Calculated properties

Al2PtRh (space group Cmmm) by RPA@r2SCAN -> ΔEf -1.0 eV per atom
AgH2I4Rb (space group I222) by mTASK -> electron effective mass 0.77 m₀
Hf4Mg3Zr2 (space group P-1), pressurized to 3 GPa by HISS -> V/N 22 Å3/atom
Ti5Rh3 (space group Im-3m) by HSE12 -> theoretical VBM–CBM gap 0.0 eV
FePdPt2 (space group P4/mmm) by r2SCAN+SOC -> DOS near EF (about ±0.4 eV) 0.783 states/eV per atom, maximum local spin moment 3.501 μ_B, maximum absolute m_orb over all atomic sites 0.072 μ_B
BaSrSb2O4Cl2 (space group Amm2) by DFT-LDA (remark: doubtful: it includes the strain energy of another functional's geometry) -> ΔEf -2.4 eV per atom
NbNiTi (space group I4mm) by AM05 -> DOS near EF (about ±0.2 eV) 0.842 states/eV per atom, mean Fermi velocity ⟨vF⟩ 3.307 10⁵ m/s, direction-averaged Drude plasma frequency 4.498 eV, ωp (basal plane) 4.454 eV, c-axis Drude plasma frequency 4.585 eV, orientationally averaged ρλ figure of merit 9.740 10⁻¹⁶ Ω m²
O2PtSc2 (space group I4/mmm) by HSE06 hybrid DFT (remark: doubtful) -> DOS near EF (about ±0.2 eV) 0.063 states/eV per atom